First-principles data

crystal  theory  remark  thermochemical threshold at 0 K [eV]
dissociative attachment of a free electron to TaH2 (gas phase, products TaH⁻ and H)  CCSD(T)//ωB97X-D3(BJ)  not checked against measurements; a ground state's spin is unsure  1.89
gas-phase ion-pair formation e⁻ + GeMeCl2 → GeMeCl⁺ + Cl⁻ + e⁻  B2GP-PLYP-D3(BJ)//ωB97X-D3(BJ)  not checked against measurements  7.84
gas-phase electron-impact dissociative ionization VS + e⁻ → V⁺ + S + 2e⁻  PBE0-D3(BJ)//ωB97X-D3(BJ)  not checked against measurements  11.07
the gas-phase ion-pair formation e⁻ + Co(SiCl3)(CO)3 → Co(CO)3⁺ + SiCl3⁻ + e⁻  PBE0-D3(BJ)//ωB97X-D3(BJ)  not checked against measurements  6.55